Formula	System	Theory	Remark	Core-level shift (CLS) of Al 2p from its mean binding energy inside the pristine (defect-free) amorphous Al2O3 [eV]
Al2O3 film on the As-terminated In0.5Ga0.5As(001) substrate	Al atom (bonded to 1 F at 1.74 Å, 4 O at 1.91 to 2.19 Å and 1 As at 2.66 Å; bonded to the added F; 1.2 Å into the amorphous Al2O3 from the interface) at an As dangling bond (backed by one Al, one Ga and one In) with added F (charge -1; spin moment 1 μB; 0.3 Å into the In0.5Ga0.5As from the interface) in a stack	PBEsol ΔSCF on HSE06 geometries	atoms' shifts narrowly missed their lab check; one small model of the interface; the alloy is an ordered stand-in; the mean of any spin-split line; the passivant doesn't stay bonded at the defect; the defect has rebonded away from its first site; the frozen core made Al's shifts 12% off in test molecules	-0.95